Simulation summary

When a nearest-neighbor Hf_{Si}–Hᵢ pair in α-quartz SiO₂ (charge 0, spin 1/2, about C1 symmetry, nucleus: O with 1 Si at 1.60 Å and 1 Hf at 1.92 Å, 2.3 Å from the atom with the most spin) is calculated with r²SCAN on HSE06 geometries (remark: this charge is never the stable one), the quadrupole coupling eQVzz/h of ¹⁷O is -2.66 MHz and the net spin on the atom (in its Voronoi cell) is 0.042 electrons.
When a nearest-neighbor Vac_{Hf}–Vac_{O} pair in monoclinic HfO₂ (charge -3, spin 1/2, on the O site with 3 Hf at a mean 2.08 Å, about C1 symmetry, nucleus: O with 4 Hf at 2.12 to 2.26 Å, 4.88 Å from the atom with the most spin) is calculated with r²SCAN on HSE06 geometries (remark: the sign means little, as η is near 1), the quadrupole coupling eQVzz/h of ¹⁷O is -0.78 MHz.
We ran r²SCAN on HSE06 geometries on a nearest-neighbor Oᵢ–Oᵢ pair in c-In₂O₃ (charge +1, spin 1/2, about C1 symmetry, nucleus: O with 1 O at 1.33 Å and 2 In at 2.23 to 2.28 Å, 1.33 Å from the atom with the most spin) and found that its quadrupole coupling eQVzz/h of ¹⁷O is -14.9 MHz and its net spin on the atom (in its Voronoi cell) is 0.321 electrons.
When Hg on Ga's site in InGaZnO4 [P2/m] (Ga and Zn ordered in rows, charge 0, spin 1/2, about Cs symmetry, nucleus: O with 1 Ga at 1.93 Å, 2 Zn at 2.07 Å and 1 Hg at 2.18 Å, with the most spin) is calculated with r²SCAN on HSE06 geometries, the quadrupole coupling eQVzz/h of ¹⁷O is -3.38 MHz and the net spin on the atom (in its Voronoi cell) is 0.219 electrons.
We ran r²SCAN on HSE06 geometries on a nearest-neighbor N_{O}–Vac_{O} pair in corundum (Al₂O₃) (charge +2, spin 1/2, about C1 symmetry, nucleus: O with 4 Al at 1.87 to 1.96 Å, 2.57 Å from the atom with the most spin) and found that its quadrupole coupling eQVzz/h of ¹⁷O is 2.38 MHz and its net spin on the atom (in its Voronoi cell) is 0.032 electrons.
When a nearest-neighbor F_{O}–Vac_{Zn} pair in wurtzite ZnO [P6₃mc] (charge +1, spin 1, about Cs symmetry, nucleus: O with 4 Zn at 1.95 to 1.98 Å, 3.02 Å from the atom with the most spin, mean of 2 alike) is calculated with r²SCAN on HSE06 geometries, the quadrupole coupling eQVzz/h of ¹⁷O is -0.67 MHz and the net spin on the atom (in its Voronoi cell) is 0.045 electrons.
When C_{O} in monoclinic ZrO₂ (charge +2, spin 1, on the O site with 3 Zr at a mean 2.09 Å, about C1 symmetry, nucleus: O with 1 C at 1.32 Å and 2 Zr at 2.19 to 2.23 Å, 1.32 Å from the atom with the most spin) is calculated with r²SCAN on HSE06 geometries (remark: this charge is never the stable one; the ground state is unsure), the quadrupole coupling eQVzz/h of ¹⁷O is -5.53 MHz and the net spin on the atom (in its Voronoi cell) is 0.252 electrons.
When a nearest-neighbor N_{O}–Hᵢ pair in zircon-type HfSiO₄ (charge -1, spin 1/2, about C1 symmetry, nucleus: O with 1 Si at 1.61 Å and 2 Hf at 2.18 Å, 2.18 Å from the atom with the most spin) is calculated with DD-PBE0 on HSE06 geometries (remark: this charge is never the stable one; the sign means little, as η is near 1), the quadrupole coupling eQVzz/h of ¹⁷O is -2.74 MHz.
We ran r²SCAN on HSE06 geometries on Vac_{Ti} in anatase TiO₂ (charge 0, spin 1, about C1 symmetry, nucleus: O with 2 Ti at 1.80 to 1.82 Å, 3.25 Å from the atom with the most spin) (remark: the state is in doubt) and found that its quadrupole coupling eQVzz/h of ¹⁷O is -0.79 MHz and its net spin on the atom (in its Voronoi cell) is 0.018 electrons.
We ran HSE on Fe on Hf's site in HfZrO4 [Pc] (polar orthorhombic phase, Hf and Zr in alternate (001) planes, charge +2, spin 2, about C1 symmetry, nucleus: O with 1 Fe at 1.88 Å, 1 Hf at 2.16 Å and 1 Zr at 2.33 Å, 1.88 Å from the atom with the most spin) (remark: a lower, rearranged state exists; the ground state is unsure; the sign means little, as η is near 1) and found that its quadrupole coupling eQVzz/h of ¹⁷O is 5.79 MHz and its field-gradient asymmetry η is 0.99.